DFT results

formula, space group, system, method, remark, result
MnCuZn2 intermetallic, "Fm-3m, No. 225", -, DFT-r2SCAN, -, net magnetic moment 0.94 μB/atom
magnesium cadmium sulfide Mg2Cd3S5, "R3m, No. 160", -, r2SCAN+rVV10, -, computed band gap 1.99 eV
HfNi4Ir intermetallic, "F-43m, No. 216", -, DFT-r2SCAN, -, shear modulus 118 GPa; Young's modulus 303 GPa
I2PS2Sc3, "Immm, No. 71", -, DFT-HSE06, -, computed band gap 1.20 eV
barium gadolinium fluoride BaGd2F8, "C2/m, No. 12", -, DFT-r2SCAN, the magnetic order is undecided, net magnetic moment 0.00 μB/atom
radium ruthenium oxide RaRu2O6, "P-31m, No. 162", -, r2SCAN linear response, -, magnon bandwidth by linear response 208 meV; Curie-Weiss temperature by linear response -933 K; magnon speed by linear response 74.0 km/s
HNaS, "P21/m, No. 11", "gap: G0W0, wavelength: 589, thickness: 500", "r2SCAN with independent particles and G0W0's gap, at long wavelengths", -, long-wave refractive index by independent particles 1.71; long-wave birefringence by independent particles 0.026
DyPtAuIn intermetallic, "P4/nmm, No. 129", -, DFT-PBE, -, density 13.46 g/cm³; energy above competing phases 37 meV/atom; states at Fermi level 0.46 per eV per atom